{"compound": "S-doped Σ27(115)[11̄0] STGB in fcc Cu", "system": "replacing copper 3.1 Å from the grain-boundary plane, one solute atom for every 1.00 nm²", "method": "r²SCAN", "remark": "this method missed its lab check", "segregation energy from substitutional solution in bulk copper (negative when the solute is bound) [eV]": -0.30}